DFT results

Task: estimate the r2SCAN meta-GGA result for Sr$_{2}$Ca$_{2}$AsBiO in I4mm, #107 (+3% biaxial strain in the (110) plane, other dimensions held) (remark: doubtful).
Answer: direction-averaged hole mass m$_{h}$ (harmonic mean) 0.315 m₀

Task: estimate the PBEsol+DMFT result for FeAlSn in I4mm (+1.5% biaxial strain in the (001) plane).
Answer: largest paramagnetic-state d-shell local moment at long times 0.911 Bohr magnetons, maximum short-time (τ = 0) d-shell moment 1.846 Bohr magnetons and quasiparticle mass renormalisation 2.968

Task: estimate the HSE06 hybrid DFT result for corundum-type In2O3 in R-3c (-4.5% uniaxial strain along [1-100]).
Answer: calculated VBM–CBM gap 2.72 eV
As measured, unstrained In2O3 (corundum (α), R-3c) has an optical gap of 3.7 eV.

Task: estimate the DFT (PBEsol) result for Rh$_{2}$RuAl$_{4}$ in R3m, #160 (+2% biaxial strain in the (0001) plane, other dimensions held).
Answer: strain energy 11.97 meV per atom and average in-plane stress (tensile positive) 6.393 GPa

Q: What does PET-OMat-S (machine-learned potential) give for Mg$_{3}$NbIr$_{4}$ in I4$_{1}$/amd, #141?
A: The transverse wave speed c$_{T}$ in a polycrystalline solid is 2.609 km s⁻¹ and the Debye temperature from elastic constants is 347.8 K.

Task: estimate the r2SCAN meta-GGA result for Co$_{2}$Zn$_{2}$CdSn in Amm2, #38 (on the lattice of Co2Zn2SnGe).
Answer: calculated VBM–CBM gap 0.00 eV

Task: estimate the WC result for Mg2Hg2SSe3 in R3m (remark: doubtful: the gap is so narrow that the bands may be inverted).
Answer: direction-averaged hole mass m$_{h}$ (harmonic mean) 0.125 m₀

Q: What does DFT (PBEsol) give for TaCo$_{5}$Al$_{4}$ in P4/mmm, #123 (at 3 GPa)?
A: The mean density of states in a window of roughly ±0.2 eV centred on E$_{F}$ is 0.402 states/eV per atom.

Q: What does DFT (PBEsol) give for ordered In$_{0.4}$Al$_{0.6}$P in R3m, #160 (+2% biaxial strain in the (0001) plane)?
A: The m$_{e}$* is 0.37 m₀.

Q: What does r2SCAN meta-GGA give for Li10SiP2Se12 in P42mc (+1% uniaxial strain along [100])?
A: The calculated VBM–CBM gap is 1.83 eV.

Q: What does DFT (PBEsol) give for CaAg$_{2}$ in P6/mmm, #191?
A: The frequency of the lowest Γ-point optical mode (negative values denote imaginary frequencies) is 60.90 1/cm.

Task: estimate the DFT-LDA result for Cr$_{2}$Pd$_{2}$AgAu$_{3}$ in Fmmm, #69 (remark: doubtful: it includes the strain energy of another functional's geometry).
Answer: formation energy per atom 0.13 eV/atom

Q: What does DFT-LDA give for Li$_{2}$MnCl$_{4}$ in I$\bar{4}$2m, #121 (remark: doubtful)?
A: The direction-averaged hole mass m$_{h}$ (harmonic mean) is 2.116 m₀.

Task: estimate the r2SCAN+SOC result for TaZrW$_{2}$C$_{4}$ in P2/m, #10.
Answer: V/N 11.1 A^3/atom

Task: estimate the PET-OMAD-S (machine-learned potential) result for YAu$_{2}$Zn$_{5}$ in Immm, #71 (-1.5% biaxial strain in the (001) plane).
Answer: strain energy 2.648 meV per atom and average in-plane stress (tensile positive) -1.616 GPa

Task: estimate the PET-MAD-S 1.6 (machine-learned potential) result for Pb2CdSnS4 in P4mm.
Answer: V/N 24.9 A^3/atom